First-principles data

## CrSbF6 in R-3, rhombohedral
r2SCAN meta-GGA results
remark: doubtful: it relaxed to a cell whose proportions differ from the given one's by over 8%; without LO-TO splitting
highest optical phonon frequency at Γ: 565 cm-1